Computed values

Formula; Space group; Case; Method; Remark; Result
bare amorphous InGaZnO4 substrate; -; N atom (bonded to 2 C and Si, and to Zn of the surface) of intact adsorbed SiMe3(NMe2), coverage 0.86 per nm²; r2SCAN ΔSCF on r2SCAN+rVV10 geometries; "its lab check passed, but had no case like this; one small patch, and a learned potential made the glass"; EB(N 1s) (adsorbate-free surface E_vac = 0, calibrated to one experimental line) 405.34 eV
clean copper (111) surface; -; "reaction [CH3S]* + HfCp(NMe2)3 → NMe2* + [CH3S]Hf(C5H5)(NMe2)2 (HfCp(NMe2)3 = (cyclopentadienyl)tris(dimethylamido)hafnium) at a full inhibitor layer of methanethiol (bound by MeSH → CH3S* + ½ H2; 6.1 per nm²), less one molecule per cell,, 1.48 nm² cell, gas at 10 Pa"; transition-state theory on rev-vdW-DF2//r2SCAN+rVV10; "not checked against measurements; with estimated vibrations"; log10 of the surface reaction rate constant relative to the adsorbed state, k in s⁻¹, T = 250 °C -2.6
Al on Ga's site near the interface of amorphous SiO2 on amorphous InGaZnO4 (model 2); -; 4.1 Å into the amorphous InGaZnO4 from interface 1; HISS; "one site in one model; shallow levels aren't counted"; stable defect charge from VBM to CBM of amorphous InGaZnO4 0.00 e
clean (0001) surface of ruthenium in comparison with amorphous SiO2 bearing 4.1 OH per square nanometer; -; "initial uptake of AlCl3 after the inhibitor aniline (100 Pa; a full layer wherever it stays), precursor at 10 Pa"; transition-state theory on optB88-vdW//r2SCAN+rVV10 (no better than guessing on published processes); "r2SCAN+rVV10 missed its lab check on sticking probabilities; first steps on ideal surfaces, not a film's selectivity; one patch of a glass that a learned potential made; the reference surface relaxed to a lower form; the slab has a lower form; this approach missed its lab check on selectivity; uptake on Ru(0001) may be too high; uptake on SiO2 may be too high"; "log10 of the ratio of the uptake rate on Ru(0001) to that on SiO2 at 150 °C 0.0; log10 of the ratio of the uptake rate on Ru(0001) to that on SiO2 at 250 °C 0.0; log10 of the ratio of the uptake rate on Ru(0001) to that on SiO2 at 350 °C 0.0"
a-In-Zn-O (cation ratio In:Zn = 1:3); -; "O atom (bonded to 1 In and 3 Zn; 3.36 Å from the defect) at interstitial H (charge +1; as a hydroxyl; nearest metals Zn at 2.5 Å, In at 2.6 Å, Zn at 2.6 Å, Zn at 2.6 Å and Zn at 2.6 Å)"; r2SCAN; "such values missed their lab check; a learned potential made the glass"; "C_Q(¹⁷O) -3.37 MHz; asymmetry ηQ of the quadrupole coupling tensor 0.44"
tetragonal (P42/nmc) ZrO2 with Ta on 12.5% of the cation sites and N on 6.25% of the anion sites; -; stress-free, one quasi-random Zr28Ta4O60N4 cell; HSE06 on r2SCAN+rVV10 geometries; the same calculation in r2SCAN+rVV10 missed its lab check; energy difference from the polar Pca2_1 phase, E − E(Pca2_1) 34.3 meV per formula unit
tetragonal Hf2GaSb3; P-4m2, no. 115; r2SCAN structure; r2SCAN; -; average Fermi velocity 7.20 ×10⁵ m/s
amorphous SiO2 with 4.1 OH per nm²; -; "reaction O-H* + HfCp2Me2 → O-Hf(C5H5)2Me* + CH4 (HfCp2Me2 = bis(cyclopentadienyl)dimethylhafnium) at a full inhibitor layer of acetic acid (bound by AcOH + OH* → C2H3O2* + H2O; 3.4 per nm²), less one molecule per cell,, 1.45 nm² cell, gas at 10 Pa"; transition-state theory on optB88-vdW//r2SCAN+rVV10; "not checked against measurements; one patch of a glass that a learned potential made; the slab has a lower form; with estimated vibrations"; "log10 of the net rate per site in s⁻¹ at 150 °C, for this reaction in the absence of competing ones 2.1; log10 of the net rate per site in s⁻¹ at 250 °C, for this reaction in the absence of competing ones 1.4; log10 of the net rate per site in s⁻¹ at 350 °C, for this reaction in the absence of competing ones 0.9"
gaseous SiH(NEt2)2⁺; -; singlet, cation of: bis(diethylamido)hydridosilicon; ωB97X-D3(BJ); -; zero-point vibrational energy (ZPVE) 7.957 eV
amorphous InGaZnO_x (In/Ga/Zn molar ratio 2/3/1); -; "O atom (bonded to 3 Ga; 2.83 Å from the defect) at an O vacancy holding one H (charge -1; as H on metal; the missing O was bonded to 1 In, 2 Ga and 1 Zn; nearest metals Zn at 1.5 Å, Ga at 1.8 Å, Ga at 2.1 Å, Zn at 2.6 Å and In at 3.6 Å)"; HSE06 on r2SCAN geometries; "such values missed their lab check; a learned potential made the glass; metals trap two of the electrons, and in HSE06 such forms are almost never as stable as charge +1"; C_Q(¹⁷O) 5.31 MHz
gas-phase dissociative electron attachment e⁻ + B(SiMe3)Cl2 → B(SiMe3)Cl⁻ + Cl; -; -; B2GP-PLYP-D3(BJ)//ωB97X-D3(BJ); "not checked against measurements; a ground state's spin is unsure"; reaction threshold energy from thermochemistry at 0 K 4.44 eV
CsCl-type RuAl(110) with one C adatom per surface cell; -; 101 Å² surface cell; r2SCAN; not checked against measurements; "fraction of reflected electrons with conserved in-plane wavevector 0.75; R_inter (fraction of electrons reflected into another band) 0.33"